DFT results

Ba2CaTeO6 (Fm-3m), at 3 GPa | DFT (PBE) | computed band gap: 3.31 eV
CdZnSnO₄ (Imma) | WC | computed band gap: 0.31 eV
W₃MoS₄Se₄ (Pm), uniaxial strain ε = -0.75% along [010] | HSE06@PBE | computed band gap: 1.20 eV
La2MnSnO6 (Fm-3m), at 10 GPa | r2SCAN meta-GGA | computed band gap: 0.00 eV
SrCaF₄ (R-3m), +1.5% equibiaxial strain in (0001) | B3LYP | computed band gap: 9.27 eV
SnMo₂ReS₈ (P3m1) | r2SCAN meta-GGA | computed band gap: 0.00 eV
Sc₇InN₈ (Cmmm) | DFT (PBE) | computed band gap: 0.18 eV
Ge₇C (C2/m), +2.25% equibiaxial strain in (001) | GFN1-xTB (tight binding) | computed band gap: 0.00 eV